Computed values

β-Si3N4(0001) with 6.0 F and 6.0 NH per nm², C atom (in C4H10AlO; bonded to 3 H and Al) of reacted AlMe2(OiPr) (split into C4H10AlFO (with F from the slab, on F) and CH3 (on Si)), adsorbate coverage of 0.67 per nm² / r2SCAN+rVV10 (remark: other products may be lower) / shortest bond length C-H: 1.09 Å / longest bond length C-H: 1.10 Å / bond length C-Al: 1.94 Å / height above the adsorbate-free surface's top heavy atom: 2.5 Å
bare CoSi₂(111) slab whose topmost trilayer is Si–Co–Si, C atom (bonded to 3 H and Al; one of 2 alike) of intact adsorbed AlMe3, adsorbate coverage of 0.91 per nm² / r2SCAN+rVV10 (remark: at best metastable, as a reacted form is lower) / shortest bond length C-H: 1.09 Å / longest bond length C-H: 1.10 Å / bond length C-Al: 1.96 Å / height above the adsorbate-free surface's top heavy atom: 3.2 Å
bare Pnma-NiSi(010) (shortest cell edge along b), C atom (in C3H5O; bonded to 2 H and 2 C) of reacted EtCOOH (split into C3H5O (on Ni and Si) and OH (on Si)), adsorbate coverage of 0.89 per nm² / r2SCAN+rVV10 (remark: the thin slab distorts; the surface is metastable, as it has a lower form; other products may be lower) / shortest bond length C-H: 1.09 Å / longest bond length C-H: 1.10 Å / shortest bond length C-C: 1.50 Å / longest bond length C-C: 1.53 Å / height above the adsorbate-free surface's top heavy atom: 2.7 Å
OH-terminated amorphous SiO₂ (4.1 OH nm⁻²), C atom (in a molecule with no bond to the surface; bonded to 3 H and N; one of 10 alike) of intact adsorbed Ta(NMe2)5, adsorbate coverage of 0.69 per nm² / r2SCAN+rVV10 (remark: one small patch, and a learned potential made the glass; the surface is metastable, as it has a lower form; at best metastable, as a reacted form is lower) / shortest bond length C-H: 1.09 Å / longest bond length C-H: 1.10 Å / bond length C-N: 1.45 Å / height above the adsorbate-free surface's top heavy atom: 3.1 Å
pristine NiAl (110) facet, C atom (bonded to 2 H, C and Al; one of 2 alike) of intact adsorbed AlEt3, adsorbate coverage of 1.08 per nm² / r2SCAN+rVV10 / shortest bond length C-H: 1.09 Å / longest bond length C-H: 1.10 Å / bond length C-C: 1.53 Å / bond length C-Al: 2.00 Å / height above the adsorbate-free surface's top heavy atom: 3.2 Å
bare Al(111), C atom (in C2H6N; bonded to 3 H and N; one of 2 alike) of the adsorbed product of the step Hf(NMe2)4 → Hf(NMe2)3* + NMe2*, coverage 0.91 per nm² / r2SCAN+rVV10 (remark: the product may have lower forms) / shortest bond length C-H: 1.09 Å / longest bond length C-H: 1.10 Å / bond length C-N: 1.44 Å / height above the adsorbate-free surface's top heavy atom: 3.3 Å
bare Mo(110), C atom (in CH3; bonded to 3 H, and to 3 Mo of the surface; one of 3 alike) of the adsorbed product of the step AlMe* → Al* + Me* (earlier: AlMe3 monomer dissociates at its bond to Me, then the fragment gives Me to the face), coverage 0.89 per nm² / r2SCAN+rVV10 (remark: the product may have lower forms) / shortest bond length C-H: 1.11 Å / longest bond length C-H: 1.12 Å / shortest bond length C-Mo (to the surface): 2.30 Å / longest bond length C-Mo (to the surface): 2.45 Å / height above the adsorbate-free surface's top heavy atom: 1.8 Å
OH-terminated m-HfO₂(-111) (terminal OH: 2.3 nm⁻², bridging OH: 2.3 nm⁻²), C atom (in C6H18HfN3; bonded to 3 H and N; one of 6 alike) of the adsorbed product of the step O-H* + HfCp(NMe2)3 → O-Hf(NMe2)3* + CpH, adsorbate coverage of 0.76 per nm² / r2SCAN+rVV10 (remark: the product may have lower forms) / shortest bond length C-H: 1.09 Å / longest bond length C-H: 1.10 Å / bond length C-N: 1.45 Å / height above the adsorbate-free surface's top heavy atom: 4.0 Å
bare W(110), C atom (in C3H9Si; bonded to 3 H and Si) of reacted SiMe3Cl (split into C3H9Si (on W) and Cl (on W)), coverage 0.88 per nm² / r2SCAN+rVV10 (remark: other products may be lower) / shortest bond length C-H: 1.09 Å / longest bond length C-H: 1.10 Å / bond length C-Si: 1.90 Å / height above the adsorbate-free surface's top heavy atom: 3.4 Å
adsorbate-free Si(100) with buckled Si-Si dimers in a p(2×2) arrangement, C atom (in C8H24N4Ta; bonded to 3 H and N; one of 8 alike) of reacted Ta(NMe2)5 (split into C6H18N3Ta (on Si) and 2 × C2H6N (on Si)), adsorbate coverage of 0.85 per nm² / r2SCAN+rVV10 (remark: other products may be lower) / shortest bond length C-H: 1.09 Å / longest bond length C-H: 1.10 Å / bond length C-N: 1.45 Å / height above the adsorbate-free surface's top heavy atom: 3.4 Å
hydroxylated monoclinic ZrO2(-111), with 4.5 bridging OH per nm², C atom (in C12H33HfN4; bonded to 3 H and N; one of 4 alike) of reacted Hf(NEtMe)4 (turned into C12H33HfN4 (with H from the slab, on O and Zr)), coverage 0.75 per nm² / r2SCAN+rVV10 (remark: other products may be lower) / shortest bond length C-H: 1.09 Å / longest bond length C-H: 1.10 Å / bond length C-N: 1.46 Å / height above the adsorbate-free surface's top heavy atom: 4.7 Å
clean Rh(111), C atom (bonded to 3 H and Al, and to Rh of the surface; one of 2 alike) of intact adsorbed AlHMe2, adsorbate coverage of 1.01 per nm² / r2SCAN+rVV10 (remark: at best metastable, as a reacted form is lower) / shortest bond length C-H: 1.09 Å / longest bond length C-H: 1.11 Å / bond length C-Al: 2.29 Å / bond length C-Rh (to the surface): 2.15 Å / height above the adsorbate-free surface's top heavy atom: 2.3 Å
0.25 ML O(hcp)/Ru(0001)-(2×2), C atom (in C2H5Zn; bonded to 3 H and C) of the adsorbed product of the step ZnEt2 → ZnEt* + Et*, adsorbate coverage of 0.99 per nm² / r2SCAN+rVV10 (remark: the product may have lower forms) / shortest bond length C-H: 1.09 Å / longest bond length C-H: 1.10 Å / bond length C-C: 1.53 Å / height above the adsorbate-free surface's top heavy atom: 3.1 Å
gaseous dimethyl ether (Me2O), C atom (bonded to 3 H and O; one of 2 alike), gas phase, single molecule / r2SCAN+rVV10 / shortest bond length C-H: 1.09 Å / longest bond length C-H: 1.10 Å / bond length C-O: 1.41 Å
clean (10-10) surface of wurtzite ZnO, C atom (in C3H8N; bonded to 2 H, N and C) of the adsorbed product of the step Hf(NEtMe)4 → Hf(NEtMe)3* + NEtMe*, adsorbate coverage of 0.75 per nm² / r2SCAN+rVV10 (remark: the product may have lower forms) / shortest bond length C-H: 1.09 Å / longest bond length C-H: 1.10 Å / bond length C-N: 1.48 Å / bond length C-C: 1.52 Å / height above the adsorbate-free surface's top heavy atom: 2.3 Å
pristine RuAl (110) facet, C atom (bonded to 2 H, N and C) of intact adsorbed HNEtMe, adsorbate coverage of 1.00 per nm² / r2SCAN+rVV10 / shortest bond length C-H: 1.09 Å / longest bond length C-H: 1.10 Å / bond length C-N: 1.48 Å / bond length C-C: 1.51 Å / height above the adsorbate-free surface's top heavy atom: 3.2 Å
hydroxylated alpha-phase Al₂O₃ (0001) with 15.3 × 10¹⁴ bridging OH groups per cm², C atom (in C3H8HfN; bonded to 3 H and C) of the adsorbed product of the step O-H* + (O)2Hf(NEtMe)2* → (O)3Hf(NEtMe)* + HNEtMe (earlier: Hf(NEtMe)4 binds at O-H and loses NEtMe as HNEtMe, then the grafted group loses NEtMe as HNEtMe to another O-H), adsorbate coverage of 0.73 per nm² / r2SCAN+rVV10 (remark: the product may have lower forms) / shortest bond length C-H: 1.09 Å / longest bond length C-H: 1.10 Å / bond length C-C: 1.52 Å / height above the adsorbate-free surface's top heavy atom: 3.2 Å
pristine GaN (10-10) facet, C atom (in CH3O; bonded to 3 H and O) of reacted MeOH (split into CH3O (on Ga) and H (on N)), adsorbate coverage of 1.01 per nm² / r2SCAN+rVV10 (remark: other products may be lower) / shortest bond length C-H: 1.09 Å / longest bond length C-H: 1.10 Å / bond length C-O: 1.41 Å / height above the adsorbate-free surface's top heavy atom: 2.6 Å
bare amorphous InGaZnO₄ substrate, C atom (in C2H5Zn; bonded to 2 H, C and Zn) of reacted ZnEt2 (split into C2H5Zn (on O) and C2H5 (on In)), adsorbate coverage of 0.86 per nm² / r2SCAN+rVV10 (remark: one small patch, and a learned potential made the glass; other products may be lower) / shortest bond length C-H: 1.09 Å / longest bond length C-H: 1.10 Å / bond length C-C: 1.53 Å / bond length C-Zn: 1.94 Å / height above the adsorbate-free surface's top heavy atom: -0.1 Å
hydroxylated β-Ga₂O₃(010) surface with 5.8 terminal and 5.8 bridging OH groups per nm², C atom (in C2H5S; bonded to 3 H and C) of the adsorbed product of the step OH* + EtSH → SEt* + H2O, adsorbate coverage of 0.73 per nm² / r2SCAN+rVV10 (remark: the product may have lower forms) / shortest bond length C-H: 1.09 Å / longest bond length C-H: 1.10 Å / bond length C-C: 1.52 Å / height above the adsorbate-free surface's top heavy atom: 1.1 Å
clean Cu(111), C atom (in C2H5; bonded to 3 H and C) of reacted ZnEt2 (split into C2H5Zn (on Cu) and C2H5 (on Cu)), adsorbate coverage of 0.67 per nm² / r2SCAN+rVV10 (remark: other products may be lower) / shortest bond length C-H: 1.09 Å / longest bond length C-H: 1.10 Å / bond length C-C: 1.54 Å / height above the adsorbate-free surface's top heavy atom: 2.8 Å